Task: estimate the r2SCAN result for silicon substituted for tungsten at the (114)[11̄0] symmetrical tilt grain boundary in C11b-structured WSi₂ (distance to GB plane 2.5 Å, W substituted, Γ = 1/0.82 nm⁻² (antisite atoms)) (remark: not checked against measurements).
Answer: solute segregation energy, referenced to a substitutional site in bulk WSi₂ (negative values favour segregation) -1.93 eV